DFT results

Cd$_{3}$O$_{5}$Si (P4/nmm)
functional: a fit to the RPA's screening (on r²SCAN's bands)
inverse range of the screening: 1.41 Å⁻¹

K$_{4}$Zr$_{5}$O$_{12}$ (potassium zirconium oxide) (P$\bar{3}$m1)
functional: a fit to the RPA's screening (on r²SCAN's bands)
inverse range of the screening: 1.38 Å⁻¹

spinel O$_{4}$Sc$_{2}$Zn
functional: a fit to the RPA's screening (on r²SCAN's bands)
inverse range of the screening: 1.43 Å⁻¹

AgAlGeSe4 (I-4)
functional: a fit to the RPA's screening (on r²SCAN's bands)
inverse range of the screening: 1.21 Å⁻¹

Ag2ZnSnS4 (I-42m)
functional: a fit to the RPA's screening (on r²SCAN's bands)
inverse range of the screening: 1.25 Å⁻¹

Cd4TeSe3 (I-42m)
functional: a fit to the RPA's screening (on r²SCAN's bands)
inverse range of the screening: 1.16 Å⁻¹

ZnBeO$_{2}$ (zinc beryllium oxide) (I$\bar{4}$2d)
functional: a fit to the RPA's screening (on r²SCAN's bands)
inverse range of the screening: 1.49 Å⁻¹

B3 BeS
functional: a fit to the RPA's screening (on r²SCAN's bands)
inverse range of the screening: 1.33 Å⁻¹

In2TeSe (P-6m2)
functional: a fit to the RPA's screening (on r²SCAN's bands)
inverse range of the screening: 1.14 Å⁻¹

SO2F2 (P41212)
functional: a fit to the RPA's screening (on r²SCAN's bands)
inverse range of the screening: 1.44 Å⁻¹

Ag$_{2}$CdGeTe$_{4}$ (I$\bar{4}$)
functional: a fit to the RPA's screening (on r²SCAN's bands)
inverse range of the screening: 1.13 Å⁻¹

KO$_{7}$P$_{2}$Y (Cmcm)
functional: a fit to the RPA's screening (on r²SCAN's bands)
inverse range of the screening: 1.38 Å⁻¹

B$_{2}$Cd$_{2}$O$_{5}$ (P$\bar{1}$)
functional: a fit to the RPA's screening (on r²SCAN's bands)
inverse range of the screening: 1.42 Å⁻¹

Ag$_{4}$HgS$_{7}$Si$_{2}$ (Cc)
functional: a fit to the RPA's screening (on r²SCAN's bands)
inverse range of the screening: 1.26 Å⁻¹

Ca$_{3}$AlAs$_{3}$ (calcium aluminum arsenide) (Pnma)
functional: a fit to the RPA's screening (on r²SCAN's bands)
inverse range of the screening: 1.19 Å⁻¹

BF$_{4}$Tl (Pnma)
functional: a fit to the RPA's screening (on r²SCAN's bands)
inverse range of the screening: 1.33 Å⁻¹